Calculations on trigonal ZrNb3Mn8 (#156) (spin polarisation off) with r2SCAN yield a volume of 13.2 A^3/atom. With vdW-DF-cx, we obtain for GeReS3 (P21/c) a volume of 18.8 A^3/atom. With AFQMC on cohesion (with the RPA's size correction), we obtain for chalcopyrite-type CuPN2 a cohesive energy from auxiliary-field quantum Monte Carlo of 4.49 eV/atom and a correlation share of E_coh of 54 %. With G0W0@r2SCAN, we obtain for TiP2S6 (Fdd2) an offset of the lowest direct bandgap above the fundamental bandgap in one-shot GW before excitonic corrections of 0.02 eV. With r2SCAN+U+rVV10, we obtain for orthorhombic BiGaO3 (#29) a ρ_calc of 7.96 g/cm3. Calculations on cubic Nb6MnPd (#200) (double counting: fixed, bands: r2scan, kelvin: 600) with r2SCAN+DMFT at 600 K with a fixed double counting yield a smaller of the magnetic-ion shares of the valence and conduction band edge states in DMFT, taken as 0 when no gap exists or a wide band sets it of 0.00 %. Calculations on Ti6Fe24AlSi17 (Immm) with PBEsol+DMFT at 600 K with a fixed double counting, paramagnetic yield a charge gap of the paramagnetic DMFT solution of 0.0 eV, an effective mass enhancement from dynamical mean-field theory of 1.20, a γ_DMFT per f.u. of 9.5 mJ/(mol K²), a largest instantaneous local magnetic moment along one axis from DMFT of 1.59 μB and a maximum persistent local magnetic moment along one axis in the paramagnetic state (DMFT) of 0.07 μB. With HSE06, on optB86b-vdW's cells, we obtain for trigonal MgZnScAlS5 (#156) a HSE06 E_g(ε_∥ = +1%) − E_g(ε_∥ = 0) of 159 meV.